First-principles data

Crystal	System	Theory	Remark	Highest normal-mode frequency (harmonic) [cm^-1]
HSO<sub>3</sub> monoanion in an aqueous medium	singlet, protonated at O; ligand, in any protonation state: sulfite	B3LYP-D4/C-PCM with no outer waters	-	3729
[Sn(HO<sub>2</sub>)(OH)<sub>5</sub>]²⁻(aq)	octahedral, singlet, ligand bound by 1 O, protonated at O; ligand, in any protonation state: peroxide	B3LYP-D4/C-PCM with no outer waters	-	3809
[WCl<sub>6</sub>]− in water	octahedral coordination, spin doublet	B3LYP-D4/C-PCM with no outer waters	a structure keeps a stray imaginary mode	364
aqueous [TeO(HO2)(OH)4]⁻	octahedral, singlet, ligand bound by 1 O, protonated at O; ligand, in any protonation state: peroxide	B3LYP-D4/C-PCM with no outer waters	-	3748
aqueous [Zn(NH3)(OH)(H2O)3]⁺	trigonal bipyramidal, singlet	B3LYP-D4/C-PCM with no outer waters	-	3834
aqueous [WO2(C2H4NO2)(C2H5NO2)(OH)]	distorted octahedral, singlet, ligand bound by 1 amine N and 2 carboxyl O, protonated at amine N; ligand, in any protonation state: glycinate	B3LYP-D4/C-PCM with no outer waters	-	3776
[TiCl(OH)(H<sub>2</sub>O)<sub>4</sub>]2+ (solvent: water)	six-coordinate octahedral, total spin 0	B3LYP-D4/C-PCM with no outer waters	-	3813
aqueous [Ga(CH3N5)(OH)(H2O)4]²⁺	octahedral, singlet, ligand bound by 1 ring N, protonated at ring N; ligand, in any protonation state: 5-aminotetrazolate	B3LYP-D4/C-PCM with no outer waters	-	3823
aqueous [Zn(NH3)3(H2O)3]²⁺	distorted octahedral, singlet	B3LYP-D4/C-PCM with no outer waters	-	3836
[MoO<sub>2</sub>(C<sub>3</sub>H<sub>3</sub>O<sub>4</sub>)<sub>2</sub>(H<sub>2</sub>O)] dissolved in water	distorted octahedral, singlet, ligand bound by 3 carboxyl O, protonated at carboxyl O ×2; ligand, in any protonation state: malonate	B3LYP-D4/C-PCM with no outer waters	-	3790
aqueous species Mn(H<sub>2</sub>PO<sub>4</sub>)(H<sub>2</sub>O)<sub>5</sub>⁺	octahedral, sextet, ligand bound by 1 phosphoryl O, protonated at phosphoryl O ×2; ligand, in any protonation state: phosphate	B3LYP-D4/C-PCM with no outer waters	-	3833
aqueous [Zn(C2H7O7P2)(H2O)4]⁺	octahedral, singlet, ligand bound by 2 phosphoryl O, protonated at alcohol O and phosphoryl O ×3; ligand, in any protonation state: 1-hydroxyethane-1,1-diphosphonate	B3LYP-D4/C-PCM with no outer waters	-	3823
aqueous [CrO2Cl(OH)]	tetrahedral, singlet	B3LYP-D4/C-PCM with no outer waters	-	3664
[TiO(OH)<sub>4</sub>]²⁻(aq)	singlet complex with a distorted square-pyramidal structure	B3LYP-D4/C-PCM with no outer waters	-	3808
[HfCl(H<sub>2</sub>O)<sub>7</sub>]3+ (solvent: water)	dodecahedral geometry, singlet state	B3LYP-D4/C-PCM with no outer waters	-	3808
aqueous species Ni(H<sub>2</sub>NSO<sub>3</sub>)(H<sub>2</sub>O)<sub>5</sub>⁺	octahedral, triplet, ligand bound by 1 amide N; ligand, in any protonation state: sulfamate	B3LYP-D4/C-PCM with no outer waters	a structure keeps a stray imaginary mode	3821
aqueous [Sn(CH3N5)(OH)(H2O)2]⁺	distorted seesaw, singlet, ligand bound by 1 ring N, protonated at ring N; ligand, in any protonation state: 5-aminotetrazolate	B3LYP-D4/C-PCM with no outer waters	-	3822
[Ru(C<sub>2</sub>H<sub>4</sub>NO<sub>2</sub>)(H<sub>2</sub>O)<sub>4</sub>]2+ (solvent: water)	octahedral, doublet, ligand bound by 1 amine N and 1 carboxyl O; ligand, in any protonation state: glycinate	B3LYP-D4/C-PCM with no outer waters	-	3792
aqueous [CdCl2(H2O)4]	octahedral, singlet	B3LYP-D4/C-PCM with no outer waters	-	3831
[CoCl(H<sub>2</sub>O)<sub>5</sub>]2+ (solvent: water)	six-coordinate octahedral, total spin 0	B3LYP-D4/C-PCM with no outer waters	-	3773
[Sn(HPO<sub>4</sub>)(OH)<sub>4</sub>(H<sub>2</sub>O)]²⁻(aq)	octahedral, singlet, ligand bound by 1 phosphoryl O, protonated at phosphoryl O; ligand, in any protonation state: phosphate	B3LYP-D4/C-PCM with no outer waters	-	3799
[Sb(C<sub>2</sub>O<sub>4</sub>)(OH)<sub>2</sub>]− in water	seesaw, singlet, ligand bound by 2 carboxyl O; ligand, in any protonation state: oxalate	B3LYP-D4/C-PCM with no outer waters	-	3765
[SiO(H<sub>2</sub>SiO<sub>4</sub>)(OH)<sub>2</sub>]²⁻(aq)	tetrahedral, singlet, ligand bound by 1 O, protonated at O ×2; ligand, in any protonation state: silicate	B3LYP-D4/C-PCM with no outer waters	-	3822
[Hf(C<sub>6</sub>H<sub>5</sub>O<sub>2</sub>)(OH)(H<sub>2</sub>O)<sub>5</sub>]2+ (solvent: water)	dodecahedral, singlet, ligand bound by 1 phenolic O and 1 phenolic OH, protonated at coordinated phenolic O; ligand, in any protonation state: catecholate	B3LYP-D4/C-PCM with no outer waters	-	3825
aqueous [B(HO2)2(OH)2]⁻	tetrahedral, singlet, ligand bound by 2 O, protonated at O ×2; ligand, in any protonation state: peroxide	B3LYP-D4/C-PCM with no outer waters	-	3821
[MoF<sub>6</sub>]− in water	octahedral coordination, spin doublet	B3LYP-D4/C-PCM with no outer waters	-	658
aqueous [Si(C3H2O4)(OH)4]²⁻	trigonal bipyramidal, singlet, ligand bound by 1 carboxyl O; ligand, in any protonation state: malonate	B3LYP-D4/C-PCM with no outer waters	-	3832
aqueous [CeF5]²⁻	trigonal bipyramidal, doublet	B3LYP-D4/C-PCM with no outer waters	-	382
[Ce(NH<sub>3</sub>)(OH)(H<sub>2</sub>O)<sub>6</sub>]2+ (solvent: water)	distorted square antiprismatic, doublet	B3LYP-D4/C-PCM with no outer waters	-	3869
[FeCl<sub>3</sub>(OH)]− in water	tetrahedral, sextet	B3LYP-D4/C-PCM with no outer waters	-	3778
[Cr(C<sub>2</sub>H<sub>4</sub>NO<sub>2</sub>)(H<sub>2</sub>O)<sub>4</sub>]2+ (solvent: water)	octahedral, quartet, ligand bound by 1 amine N and 1 carboxyl O; ligand, in any protonation state: glycinate	B3LYP-D4/C-PCM with no outer waters	-	3795
[WOCl(OH)<sub>2</sub>(H<sub>2</sub>O)<sub>2</sub>] dissolved in water	distorted octahedron, spin multiplicity 2	B3LYP-D4/C-PCM with no outer waters	-	3821